First-principles data

formula & symmetry & case & functional & remark & result \\
\hline
Ba2CoIr & R3m & - & r2SCAN+rVV10 & - & unsigned quadrupole coupling constant (QCC) of Ir 205 MHz; highest-frequency Ir NQR line 102 MHz \\
triclinic NaP$_{15}$ & P-1, #2 & - & HSE06 with spin–orbit coupling & - & number density of carriers of each sign without doping at 900 K 1.3e+15 per cm³ \\
LaRhPdAu & Pmmm & - & r²SCAN & - & unsigned quadrupole coupling constant (QCC) of Au 277 MHz; highest-frequency Au NQR line 139 MHz \\
monoclinic CIr$_2$La$_2$Si$_2$ & C2/m, #12 & - & r²SCAN & - & unsigned quadrupole coupling constant (QCC) of Ir 123 MHz; highest-frequency Ir NQR line 66.0 MHz; η$_Q$(C) 0.12 \\
orthorhombic Bi$_2$O$_3$ & Pbcn, #60 & hole carriers & r2SCAN with spin–orbit coupling & - & maximum S²σ/τ at 600 K 24 ×10¹⁰ W/(m K² s); maximum S²σ/τ at 900 K 31 ×10¹⁰ W/(m K² s) \\
dolomite-type C$_2$MgO$_6$Sr & - & 300 K & r²SCAN & - & thermal-conductivity-weighted median phonon lifetime 1.5 ps \\
monoclinic AsF$_2$Mn & P2$_1$/m, #11 & - & r2SCAN+U+rVV10 & - & intralayer electron effective mass 0.34 mₑ; density-of-states mass of conduction electrons 5.0 mₑ; effective density of states in the conduction band at 300 K 2.8e+20 per cm³; gap to the next-higher conduction band in the same spin channel 0.00 eV; hole eff. mass 0.92 mₑ; hole eff. mass (in-plane) 0.61 mₑ \\
La5V3O7Se6 & Pmmn & - & r²SCAN & - & average La Bader charge 2.05 e; average V Bader charge 1.74 e; average O Bader charge -1.28 e; average Se Bader charge -1.09 e \\
orthorhombic Ca$_2$Ge$_4$PdPt & Amm2, #38 & - & r²SCAN & - & η$_Q$(Pd) 0.34; V$_{zz}$(Pt) -12.0 ×10²¹ V/m²; η$_Q$(Pt) 0.34 \\
orthorhombic CuGe$_4$Zr$_2$ & Cmcm, #63 & conduction electrons & r2SCAN with spin–orbit coupling & The undoped crystal's own electrons and holes change the coefficient by 10 μV/K or more up to 10²⁰ per cm³ at 300 K, up to 10²¹ at 600 K and up to 10²¹ at 900 K, and the second set's often at heavier doping and lower temperature too. Those values, of which some even have their sign reversed, hang on the overlap, and on giving electrons and holes the same relaxation time & absolute Seebeck coefficient S(T = 900 K) at doping level N = 1e+18 cm⁻³ 12 μV/K; absolute Seebeck coefficient S(T = 900 K) at doping level N = 1e+19 cm⁻³ 12 μV/K; absolute Seebeck coefficient S(T = 900 K) at doping level N = 1e+20 cm⁻³ 13 μV/K; absolute Seebeck coefficient S(T = 900 K) at doping level N = 1e+21 cm⁻³ 16 μV/K \\
rhombohedral BaCuIrSr & R3m, #160 & 193Ir Mössbauer spectrum & r2SCAN+rVV10 & - & ΔE$_Q$(Ir) 2.59 mm/s; V$_{zz}$(Ir) 16.8 ×10²¹ V/m²; η$_Q$(Ir) 0.00 \\
Zn$_{0.943}$Sn$_{0.057}$Se & F-43m, #216 & statistically disordered mixed crystal & HSE06 & - & calculated bandgap energy 1.17 eV \\
wurtzite-derived Mg$_2$N$_3$P & - & substitutional vanadium on the magnesium site & r2SCAN with HSE06 band edges & - & E$_{ZPL}$ (hole capture, initial charge 0) 2.57 eV; lattice relaxation energy for hole capture by the 0 charge state 0.88 eV; ⟨ħω⟩ (h⁺ capture, initial q = 0) 75 meV; HR factor S, lower limit (h⁺ capture, charge state 0) 11.7; classical barrier for nonradiative hole capture in charge state 0 0.81 eV; vertical emission energy for radiative hole capture by the 0 state 1.69 eV \\
DyNbO4 & C2/c & - & r²SCAN & - & hole-polaron mass m$_{pol}$ 6.5 mₑ \\
monoclinic Ag$_2$Au$_4$Pt & C2/m, #12 & - & r²SCAN & - & V$_{zz}$(Pt) 2.81 ×10²¹ V/m²; η$_Q$(Pt) 0.20 \\
orthorhombic BCoNi & Fmmm, #69 & - & r2SCAN with spin–orbit coupling & - & Co orbital magnetic moment (spin quantization axis along b) 0.058 Bohr magnetons; cobalt orbital moment m$_{orb}$ for S ∥ c 0.035 Bohr magnetons \\
monoclinic GeRbSe$_3$Y & P2$_1$/m, #11 & neutral yttrium-site vacancy (VY), yttrium-rich environment & r2SCAN+rVV10 & ends as Ge on Y's site beside a vacancy of Ge & defect formation enthalpy ΔH$_f$ 7.04 eV \\
MnFe14Si & Cmmm & - & r2SCAN with spin–orbit coupling & - & MCA constant 0.19 MJ/m³; MCA energy 0.015 meV per magnetic atom; μ₀H_K 0.20 T; magnetic hardness parameter κ 0.21; theoretical maximum energy product 355 kJ/m³ \\
tetragonal Al$_2$IrNb & P4/mmm, #123 & - & r²SCAN & - & V$_{zz}$(Ir) 10.3 ×10²¹ V/m²; η$_Q$(Ir) 0.00 \\
tetragonal Al$_{14}$Ca$_{12}$O$_{33}$ & I-4, #82 & hole carriers & r2SCAN with spin–orbit coupling & The holes are so heavy that they may hop rather than move in bands, which the calculation assumes & absolute Seebeck coefficient S(T = 600 K) at doping level N = 1e+21 cm⁻³ 114 μV/K \\
amorphous TeO2 & - & interstitial C, mean over sites & r²SCAN & the same calculation in HSE06 failed its lab check; a learned potential made the glass & (4+/3+) CTL above the VBM 1.78 eV; (3+/2+) CTL above the VBM 0.94 eV; (4+/2+) CTL above the VBM 1.36 eV; (2+/0) CTL above the VBM 1.75 eV \\
Fe2TiSi & Fm-3m & holes & HSE06 with spin–orbit coupling & - & absolute Seebeck coefficient S(T = 900 K) at doping level N = 1e+18 cm⁻³ 674 μV/K; absolute Seebeck coefficient S(T = 900 K) at doping level N = 1e+19 cm⁻³ 476 μV/K; absolute Seebeck coefficient S(T = 900 K) at doping level N = 1e+20 cm⁻³ 282 μV/K; absolute Seebeck coefficient S(T = 900 K) at doping level N = 1e+21 cm⁻³ 116 μV/K \\
rhombohedral Bi$_3$O$_6$Sc & R-3, #148 & substitutional lead on the bismuth site (PbBi), in the growth environment that most promotes this defect & r2SCAN with HSE06 band edges & - & charge-state +1 formation energy (E$_F$ at the VB maximum) -0.35 eV \\
KNaNdTaO5 & P4/nmm & W on Ta's site, in the growth that favours it most & r2SCAN with HSE06 band edges & - & defect formation energy with E$_F$ halfway between the VBM and CBM -0.92 eV \\
orthorhombic CuFS$_2$ & C222$_1$, #20 & - & r2SCAN+rVV10 & - & single-axis rms displacement u$_{rms}$ (Cu, 298 K) 0.118 Å; single-axis rms displacement u$_{rms}$ (S, 298 K) 0.100 Å; single-axis rms displacement u$_{rms}$ (F, 298 K) 0.121 Å \\
orthorhombic HgK$_3$Pb$_4$ & Pmmn, #59 & - & r²SCAN & - & V$_{zz}$(Hg) -30.7 ×10²¹ V/m²; η$_Q$(Hg) 0.43; unsigned quadrupole coupling constant (QCC) of Hg 287 MHz; highest-frequency Hg NQR line 148 MHz \\
monoclinic AuIrSb$_4$ & P2$_1$/c, #14 & - & r²SCAN & - & unsigned quadrupole coupling constant (QCC) of Au 53.6 MHz; highest-frequency Au NQR line 28.8 MHz \\
monoclinic AlPt$_2$Si & P2$_1$/m, #11 & - & r²SCAN & - & V$_{zz}$(Pt) -25.9 ×10²¹ V/m²; η$_Q$(Pt) 0.27 \\
KThPt2Sb2 & P-3m1 & - & r2SCAN+rVV10 & - & unsigned quadrupole coupling constant (QCC) of Th 294 MHz; highest-frequency Th NQR line 88.2 MHz; V$_{zz}$(Pt) 38.0 ×10²¹ V/m²; η$_Q$(Pt) 0.00 \\
Bi4GeSe7 & P-3m1 & - & HSE06 with spin–orbit coupling & - & Seebeck coefficient S$_a$ of the undoped material at 600 K -95 μV/K; Seebeck coefficient S$_a$ of the undoped material at 900 K -88 μV/K; intrinsic c-axis thermopower at 300 K -70 μV/K; intrinsic c-axis thermopower at 600 K 133 μV/K; intrinsic c-axis thermopower at 900 K 254 μV/K \\
tetragonal AuPdW & P4/nmm, #129 & - & r²SCAN & - & V$_{zz}$(Au) 8.00 ×10²¹ V/m²; η$_Q$(Au) 0.00; unsigned quadrupole coupling constant (QCC) of Au 106 MHz; highest-frequency Au NQR line 52.9 MHz \\
orthorhombic Ca$_2$O$_5$RhSr & Immm, #71 & - & HSE06 & - & maximum absolute local magnetic moment on Rh (atomic-sphere integration) 0.49 Bohr magnetons; maximum absolute local magnetic moment on O (atomic-sphere integration) 0.28 Bohr magnetons \\